## HfZrTi2Te8 (C2/m)
DFT-LDA results
remark: doubtful: it includes the strain energy of another functional's geometry
alloy formation enthalpy from the P2/m parent compounds ZrTiTe$_{4}$ and HfTiTe$_{4}$: -0.049 meV per atom